We ran r2SCAN+SOC on Mg3Be3Se4Te2 (space group P3m1) and found that its formation energy is -0.9 eV atom⁻¹. We ran RPA@r2SCAN on Al2WMo (space group Fm-3m) and found that its formation energy is 0.2 eV atom⁻¹. We ran DFT-LDA on inverse Heusler GaFeMn2 (space group F-43m, No. 216) (remark: doubtful: it includes the strain energy of another functional's geometry) and found that its formation energy is 0.0 eV atom⁻¹. We ran HSE06 hybrid DFT on SbBPAs (space group Pmm2) (remark: doubtful: it includes the strain energy of another functional's geometry) and found that its formation energy is 0.1 eV atom⁻¹. We ran r2SCAN+D3(BJ) on monoclinic Nb3HfS8 (space group C2/m, No. 12) and found that its formation energy is -1.4 eV atom⁻¹. We ran SevenNet-0 (machine-learned potential) on cubic Ru4YLa (space group F-43m, No. 216) and found that its formation energy is -0.2 eV atom⁻¹. We ran GGA-PBEsol on tetragonal AgMgCa (space group I4mm, No. 107) and found that its formation energy is -0.2 eV atom⁻¹. We ran r2SCAN-L on tetragonal Ga2SiS (space group I-42d, No. 122) and found that its formation energy is -0.3 eV atom⁻¹. We ran r2SCAN+D3(BJ) on orthorhombic ordered Ta3Mo0.5W1.5 (space group Amm2, No. 38) and found that its formation energy is -0.1 eV atom⁻¹. We ran WC on InGaV2O8 (space group C2/m) (remark: doubtful: it includes the strain energy of another functional's geometry) and found that its formation energy is -2.1 eV atom⁻¹. We ran MACE-MPA-0 (machine-learned potential) on monoclinic ordered Pb2GeS1.5Se1.5 (space group C2/m, No. 12) and found that its formation energy is -0.4 eV atom⁻¹. When tetragonal ordered ZnGe0.5Si0.5As2 (space group I-42m, No. 121) is calculated with optB88-vdW (remark: doubtful: it includes the strain energy of another functional's geometry), the formation energy is -0.1 eV atom⁻¹. We ran LAK on tetragonal Zn2AuZr (space group P4/mmm, No. 123) and found that its formation energy is -0.3 eV atom⁻¹. When monoclinic RhClI2 (space group C2/m, No. 12) is calculated with DFT-LDA (remark: doubtful: it includes the strain energy of another functional's geometry), the formation energy is -0.7 eV atom⁻¹. We ran r2SCAN meta-GGA on HfZr3GeSi (space group C2) and found that its formation energy is -0.8 eV atom⁻¹. When IrCu2Al4 (space group Cmmm) is calculated with r2SCAN+SOC, the formation energy is -0.5 eV atom⁻¹. We ran mBEEF on hexagonal YFrTe2 (space group P6_3/mmc, No. 194) and found that its formation energy is -1.6 eV atom⁻¹. We ran SevenNet-l3i5 (machine-learned potential) on cubic Pt3Ta (space group Pm-3m, No. 221) and found that its formation energy is -0.6 eV atom⁻¹. We ran RPA@r2SCAN on trigonal PbSrSO6 (space group P312, No. 149) and found that its formation energy is -1.4 eV atom⁻¹. When tetragonal Ga2Ir2Y (space group I4/mmm, No. 139) is calculated with OFR2, the formation energy is -0.8 eV atom⁻¹. We ran RPA@r2SCAN on ZrVGe (space group P4/nmm) and found that its formation energy is -0.8 eV atom⁻¹. When ScRuNiIn (space group F-43m) is calculated with DFT-LDA, the formation energy is -0.4 eV atom⁻¹. We ran r2SCAN+SOC on tetragonal ordered AlP0.75Sb0.25 (space group I-42m, No. 121) (remark: doubtful: it includes the strain energy of another functional's geometry) and found that its formation energy is -0.6 eV atom⁻¹. When rhombohedral GaLuB2O6 (space group R-3, No. 148) is calculated with GGA-PBEsol, the formation energy is -2.7 eV atom⁻¹. We ran BLYP+SOC on tetragonal AlAuMg4 (space group I422, No. 97) and found that its formation energy is -0.3 eV atom⁻¹. When trigonal WV5C3 (space group P3m1, No. 156) is calculated with DFT-LDA, the formation energy is -0.5 eV atom⁻¹. When Zn2InNO2 (space group Cmc21) is calculated with GGA-PBEsol, the formation energy is -1.0 eV atom⁻¹. When 2H-CuYO2 is calculated with TM, the formation energy is -2.4 eV atom⁻¹. We ran r2SCAN meta-GGA on rhombohedral Mo2TaN3 (space group R32, No. 155) and found that its formation energy is -0.7 eV atom⁻¹. When Ba2Au3Ga (space group Pmm2) is calculated with BEEF-vdW, the formation energy is -0.7 eV atom⁻¹. When trigonal BiNbBaO6 (space group P312, No. 149) is calculated with MS-PBEl, the formation energy is -2.0 eV atom⁻¹. We ran PET-OMat-S (machine-learned potential) on Hf2RuNi (space group P4/mmm) and found that its formation energy is -0.6 eV atom⁻¹.